cadmium orthosilicate (space group I$\bar{4}$2m, tetragonal) (temperature: 300, carriers: electrons, doping: 19) was studied in r²SCAN, where its electron drift mobility along the second-best axis at T = 300 K from AMSET equals 38 cm² V⁻¹ s⁻¹, its Fröhlich scattering fraction for electrons in the impurity-free crystal at 300 K equals 85 %, its electron mobility at n = 10¹⁹ cm⁻³ and 300 K (AMSET) equals 62 cm² V⁻¹ s⁻¹, its σ (AMSET, n$_e$ = 10¹⁹ cm⁻³, T = 300 K) equals 100 S/cm, its peak n-type ZT at 300 K with an assumed lattice thermal conductivity equals 0.08 and its deformation potential constant E$_1$ for electrons equals 3.3 eV.